Formula, Symmetry, Case, Theory, Remark, Isotropic ⁶⁹Ga hyperfine coupling a [MHz], Axial ⁶⁹Ga hyperfine coupling b (A∥ = a + 2b) [MHz]
wurtzite GaN, P63mc, "B on Ga's site next to interstitial F, charge 0, spin 1/2, about Cs symmetry, nucleus: Ga with 4 N at 1.90 to 1.96 Å, 4.41 Å from the atom with the most spin, mean of 2 alike", r2SCAN on HSE06 geometries, the isotropic part lacks core polarization; in a test radical the isotropic part was over 25% off the all-electron value, 25.3, 3.69
GaAs, -, "Ga-site Pt, charge 0, spin 3/2, about Td symmetry, nucleus: Ga with 4 As at 2.45 to 2.46 Å, 3.99 Å from the atom with the most spin, mean of 12 alike", r2SCAN on HSE06 geometries, the ground state is unsure; the isotropic part lacks core polarization; in a test radical the isotropic part was over 25% off the all-electron value, 20.9, 2.22
monoclinic Ga2O3, -, "complex of O-site S and O-site S, charge +1, spin 1/2, on the O site with 3 Ga at a mean 1.91 Å and the O site with 3 Ga at a mean 1.91 Å, about Ci symmetry, nucleus: Ga with 5 O at 1.91 to 2.12 Å and 1 S at 2.31 Å, 2.31 Å from the atom with the most spin, mean of 2 alike", HSE06 hybrid DFT, this charge is never the stable one; the isotropic part lacks core polarization, -32.7, 0.94